First-principles data

Within PET-OMat-S+D3(BJ) (machine-learned potential), ZrSn3S8 (P2/m) is found to have an E_f of -0.80 eV per atom.
Within DFT (r2SCAN), ZnHgCd3Se5 (Cm) is found to have an E_f of -0.67 eV per atom.
Within MACE-MPA-0 (machine-learned potential), HfTaS2Te2 (P2/m) (remark: doubtful: it includes the strain energy of another functional's geometry) is found to have an E_f of -0.87 eV per atom.
Within DFT (r2SCAN), Ti2Tl2AsPSe10 (Cm) (remark: doubtful: it includes the strain energy of another functional's geometry) is found to have an E_f of -0.63 eV per atom.
Within PBE+D3, a two-dimensional crystal of HgGeCl6 (remark: doubtful: it includes the strain energy of another functional's geometry) is found to have an E_f of -0.70 eV per atom.
Within PBE+rVV10L, IrLaGe3 (I4mm) (remark: doubtful: it includes the strain energy of another functional's geometry) is found to have an E_f of -0.75 eV per atom.
In4AsPN2 (P-42m) was studied in DFT-LDA, where its E_f equals -0.03 eV per atom.
Within PET-MAD-S 1.6 (machine-learned potential), Ti4CN3 (Pmmm) is found to have an E_f of -1.79 eV per atom.
SnTaSe4 (P2/m) was studied in DFT-LDA (remark: doubtful: it includes the strain energy of another functional's geometry), where its E_f equals -0.53 eV per atom.
Within SevenNet-0 (machine-learned potential), Ru7Co2Rh3 (P-62m) is found to have an E_f of 0.11 eV per atom.
In3AlSb4 (Cm) was studied in DFT-LDA (remark: doubtful: it includes the strain energy of another functional's geometry), where its E_f equals -0.07 eV per atom.
Within vdW-DF, a two-dimensional crystal of rhombohedral tungsten disulfide (1 layer) is found to have an E_f of -0.89 eV per atom.
NiRuSi2 (Pmn2_1) was studied in SevenNet-0 (machine-learned potential), where its E_f equals -0.60 eV per atom.
ScYN2 (P4/mmm) was studied in DFT (PBE), where its E_f equals -1.74 eV per atom.
Within DFT (r2SCAN), HfZrN2 (C2/m) is found to have an E_f of -2.00 eV per atom.
Al8SrBa (C2/m) was studied in DFT (r2SCAN) (remark: doubtful: it includes the strain energy of another functional's geometry), where its E_f equals -0.27 eV per atom.